r²SCAN+U run on ZnVO3 (Cmcm) finished: formation energy = -2.17 eV/atom
r2SCAN run on ThAsSe (P4/nmm) finished: formation energy = -1.64 eV/atom
r2SCAN run on Ca6AlN5 (P6_3/mcm) finished: formation energy = -1.09 eV/atom
r²SCAN+rVV10 run on Sn3Se4 (C2/m) finished: formation energy = -0.40 eV/atom